Calculated properties

compound  space group  system  theory  ΔE vs. the undeformed cell [meV/atom]  τ_shear [GPa]
CaBeF4 (calcium fluoroberyllate)  I41/a, #88  +1.8% [110]/[001] shear strain  PET-OMat-S (machine-learned potential)  0.451  0.725